Simulation summary

Mg4WSiO8 in P3m1, No. 156 | PET-OMat-S (machine-learned potential) (remark: without LO-TO splitting) | maximum zone-center phonon frequency (no LO-TO splitting): 860 cm⁻¹